Computed values

Task: estimate the r2SCAN meta-GGA result for a substitutional Tc impurity at the Al site in alpha-alumina [R-3c] (minimum-energy configuration at every charge state) (remark: not checked against measurements).
Answer: ε(0/-1) − Ev 4.78 eV, linear pressure coefficient of ε(0/-1) − E_VBM 11 meV/GPa and rate of change with pressure of EC − ET for the (0/-1) level 39 meV/GPa

Task: estimate the r2SCAN meta-GGA result for vacancy-mediated Ni diffusion in AlOs [Pm-3m] (occupying the Al lattice site, associated with a missing Al atom) (remark: not checked against measurements; in the lowest pair an atom of Os has filled the Al vacancy and left its own site empty).
Answer: binding energy of the solute–vacancy pair (positive values mean binding) 0.11 eV

Q: What does binary-encounter-Bethe (BEB) theory on G0W0 levels//ωB97X-D3(BJ) give for gaseous TiCl3Br (name: bromotrichlorotitanium) (remark: not checked against measurements)?
A: The k_ion (Maxwellian electrons, kBT = 2 eV) is 3.1e-16 m³/s, the k_ion (Maxwellian electrons, kBT = 3 eV) is 3.1e-15 m³/s, the k_ion (Maxwellian electrons, kBT = 5 eV) is 2.3e-14 m³/s and the k_ion (Maxwellian electrons, kBT = 10 eV) is 1.2e-13 m³/s.

Task: estimate the HSE06 ΔSCF on r²SCAN geometries result for interstitial H complexed with a substitutional Cl impurity at the Se site in zinc-blende ZnSe (charge 0, atom: Zn with 1 H at 1.69 Å, 3 Se at 2.44 to 2.63 Å and 1 Cl at 2.94 Å, 1.7 Å from the defect) (remark: such values missed their lab check, which had only other elements).
Answer: Zn 2p core-level binding energy shift from the defect-free crystal -0.05 eV

Q: What does LAK on r²SCAN geometries give for an O atom (bonded to 2 In and 1 Ga; 3.03 Å from the defect) at an O vacancy holding one H (charge +1; as H on metal; the missing O was bonded to 1 In and 2 Ga; nearest metals Ga at 1.8 Å, In at 1.9 Å, Ga at 2.8 Å, Ga at 3.3 Å and Ga at 3.4 Å) in non-crystalline In–Ga–Zn oxide with [In]:[Ga]:[Zn] = 2:3:1 (remark: such values missed their lab check; a learned potential made the glass)?
A: The NQCC C_Q for ¹⁷O is 4.50 MHz.

Task: estimate the r²SCAN+rVV10 result for one Kr atom in OSG network (SiCOH) of composition Si22C22O33H66 with as many CH3 groups as silicon atoms (diffusion bottleneck in a single cell, its center 1.63 Å from the closest atom of the guest-free glass, closest contact d(Kr–H) = 2.71 Å) (remark: not checked against measurements; the glass is a bond-switching model).
Answer: bottleneck energy of the easiest permeation path through the glass, relative to the permeant in vacuum 0.19 eV, energy barrier for diffusion along the easiest path through the glass (highest point minus lowest-energy site) 0.39 eV and ΔE_ZPE for the barrier to permeation 0.01 eV

Q: What does r²SCAN on HSE06 geometries give for a substitutional Ir impurity at the Ga site in monoclinic gallium oxide (charge +1, spin 1/2, on the Ga site with 6 O at a mean 2.00 Å, about Cs symmetry, nucleus: O with 2 Ga at 1.88 Å and 1 Ir at 1.95 Å, 1.95 Å from the atom with the most spin) (remark: in a test radical the isotropic part was over 25% off the all-electron value)?
A: The isotropic ¹⁷O HFCC is -22.6 MHz and the ¹⁷O anisotropic HFCC A_aniso (A∥ = A_iso + 2A_aniso) is -23.1 MHz.

Q: What does finite-field PBEsol give for those unreacted O-H bonds that were held in place (5 per cell) around the step O-Hf(OMe)3* → O-HfH(OMe)2* + H2C=O (earlier: Hf(OMe)4 monomer binds at O-H and loses OMe as MeOH) on hydroxylated α-cristobalite SiO2(101) (single silanols, 4.9 OH/nm²) (cell area 1.6 nm²) (remark: not checked against measurements; another conformer than in r2SCAN+rVV10; each bond is taken as a local mode)?
A: The sum of the infrared intensities of their stretching vibrations before the step, for light polarized along the surface normal is 292 km/mol.